Q: What does scalar-relativistic r²SCAN give for the isolated neutral Cd–Te diatomic system (lowest-lying electronic state obtained)?
A: The HOMO eigenvalue at an interatomic distance of 0.35 Å is -5.52 eV, the HOMO eigenvalue at an interatomic distance of 0.4 Å is -5.58 eV, the HOMO eigenvalue at an interatomic distance of 0.45 Å is -5.66 eV, the HOMO eigenvalue at an interatomic distance of 0.5 Å is -5.38 eV, the HOMO eigenvalue at an interatomic distance of 0.6 Å is -4.00 eV and the HOMO eigenvalue at an interatomic distance of 0.7 Å is -3.01 eV.

Task: estimate the transition-state theory on optB88-vdW//r²SCAN+rVV10 result for the reaction Hf(MeCp)2Me(OMe) → Hf(MeCp)2(OMe)* + Me* (Hf(MeCp)2Me(OMe) = methoxo(methyl)bis(methylcyclopentadienyl)hafnium) at a full inhibitor layer of acetylacetone (enol) (bound by Hacac → C5H7O2* + ½ H2; 2.7 per nm²), less one molecule per cell, on W(110) (clean surface) (surface cell area 1.48 nm², p = 10 Pa) (remark: not checked against measurements; no saddle was found; the products lie above the transition state; with estimated vibrations).
Answer: log10 of the forward rate per site in s⁻¹ at 250 °C, ignoring the reverse reaction -0.8

Task: estimate the optB88-vdW//rev-vdW-DF2 result for the dissociation of adsorbed SiH(CH$_{3}$)$_{3}$ into adsorbed Si(CH$_{3}$)$_{3}$ and H on Co(0001) (remark: the same calculation in rev-vdW-DF2 missed its lab check; the path may rise further; it probably has a faster way to split; only an estimate, as no saddle converged).
Answer: reaction barrier measured from the adsorbed reactant 0.45 eV and apparent activation barrier, referenced to the gas-phase reactant -0.05 eV

Q: What does r²SCAN give for Al self-diffusion along the Σ11 (113)[1-10] symmetric tilt grain boundary in fcc Al (remark: this method missed its lab check; may depend on the cell's width)?
A: The energy barrier for migration of aluminum self-interstitials parallel to [1-10] is 0.11 eV.

Q: What does RPBE on rescaled r²SCAN geometries give for a freestanding 0.79-nm-diameter nanowire oriented along the [2-1-10] direction of VSi$_{2}$ [P6$_{2}$22] (18-atom V$_{6}$Si$_{12}$ repeat unit) (remark: partly reconstructed from the ideal cut; functionals differ widely on its moments)?
A: The largest atomic moment, m$_{max}$ is 0.00 μB.

Task: estimate the r²SCAN+rVV10 on rescaled rev-vdW-DF2 geometries result for As in place of one N atom 2.1 Å below the TiN(100) surface (remark: the same calculation in rev-vdW-DF2 missed its lab check on pure metals; reference state: run without spin, though it may be magnetic).
Answer: segregation energy E$_{seg}$ with respect to the same type of site at a depth of 4.3 Å (negative if this site is favoured) -0.14 eV

Q: What does ωB97M(2)//PBE0-D3(BJ) give for the gas-phase reaction Zn(iBu)2 → Zn(iBu) + iBu (remark: the same calculation in ωB97M-V missed its lab check)?
A: The BDE at 298 K is 297.8 kJ/mol.

Q: What does r²SCAN-D4/SMD//B3LYP-D4 give for H$_{3}$PO$_{4}$-induced splitting of Si(OH)$_{3}$-OSi(OH)$_{3}$ (SiO$_{2}$ model cluster) at its Si–O bond under aqueous conditions (with 3 extra explicit solvent waters and 1 molar etchant, a second alternative (associative) to the lowest-lying pathway found) (remark: this method missed its lab check)?
A: The overall free-energy barrier ΔG‡ (25 °C, largest climb from the reactants or any earlier minimum) is 65.8 kJ/mol.

Q: What does LAK on r²SCAN geometries give for an O atom (bonded to 1 In and 3 Zn; 3.06 Å from the defect) at an O vacancy (charge 0; the missing O was bonded to 2 In, 1 Ga and 1 Zn; nearest metals Ga at 1.5 Å, In at 1.9 Å, Zn at 2.0 Å, In at 2.6 Å and Ga at 3.0 Å) in non-crystalline In–Ga–Zn oxide with [In]:[Ga]:[Zn] = 3:1:2 (remark: such values missed their lab check; a learned potential made the glass)?
A: The ¹⁷O quadrupolar coupling constant C_Q is -2.83 MHz.

Task: estimate the transition-state theory on HSE06-D3(BJ)//r²SCAN+rVV10 result for the reaction [C4H9S]* + HfCp2Cl2 → Cl* + [C4H9S]Hf(C5H5)2Cl (HfCp2Cl2 = dichlorobis(cyclopentadienyl)hafnium) at a full inhibitor layer of butanethiol (bound by BuSH + OH* → C4H9S* + H2O; 3.3 per nm²) on a-HfO$_{2}$ with a surface OH coverage of 6.7 per nm² (surface cell area 1.19 nm², p = 10 Pa) (remark: not checked against measurements; one patch of a glass that a learned potential made; the separated products may be too high; with estimated vibrations).
Answer: Arrhenius activation energy of the gaseous product's desorption step, 250 °C 1.24 eV and decadic logarithm of the rate constant for release of the gaseous product from the surface in s⁻¹ at 250 °C 8.6

Task: estimate the PBE0-D3(BJ)//ωB97X-D3(BJ) result for gaseous InEt(hmds) (name: (bis(trimethylsilyl)amido)(ethyl)indium) (remark: not checked against measurements).
Answer: vertical ionization potential 6.64 eV, ionization energy (adiabatic) 5.56 eV, electron affinity (vertical) 1.13 eV, EA_ad 1.78 eV and vertical electron detachment energy of the anion 2.13 eV

Task: estimate the B3LYP-D4/C-PCM with 12 explicit outer waters result for [Ta(H$_{2}$PO$_{4}$)$_{2}$(OH)$_{3}$(H$_{2}$O)](aq) (octahedral, singlet, ligand bound by 2 phosphoryl O, protonated at phosphoryl O ×4; ligand, in any protonation state: phosphate).
Answer: d$_{av}$(Ta–O_phosphoryl) 2.057 Å, average Ta–OH bond length 1.912 Å, average tantalum–water bond length 2.260 Å, no. of H-bonds donated to outer H₂O 6 and number of hydrogen bonds accepted from outer-sphere water molecules 7

Task: estimate the ωB97X-D3(BJ) result for gaseous SeO2Br2 (name: dibromodioxoselenium).
Answer: zero-point energy correction 0.240 eV, smallest harmonic wavenumber 107 cm⁻¹ and max. harmonic vib. freq. 1082 cm⁻¹

Task: estimate the r²SCAN+rVV10 result for W at the Al position (W$_{\mathrm{Al}}$) in ordered In$_{0.75}$Al$_{0.25}$As [P-43m] (chemically ordered alloy).
Answer: tungsten Bader net charge at a total defect charge of +2 1.07 e and tungsten Bader net charge at a total defect charge of +1 1.01 e

Task: estimate the r²SCAN+rVV10 result for a free-standing (10-10) film of 6 cation layers cut from wurtzite (P63mc) AlN (2×1 cell, with 1 NH3 taken up on each face per 31 Å² cell) (remark: not checked against measurements; sensitive to the arrangement of H).
Answer: absolute electrostatic potential energy difference between the vacuum regions on either side of the slab 0.00 eV and IE shift vs. bare film (from bulk E$_{v}$, avg. of both faces) -1.74 eV

Task: estimate the optB88-vdW//rev-vdW-DF2 result for the elementary step Al(CH$_{3}$CH(CH$_{2}$)CH$_{3}$)Br* → CH$_{3}$CH(CH$_{2}$)CH$_{3}$* + AlBr* on Al$_{3}$Ti(110) (Al termination) (remark: the same calculation in rev-vdW-DF2 missed its lab check; the top lies below the separated reactants or products).
Answer: reaction barrier measured from the adsorbed reactant 0.44 eV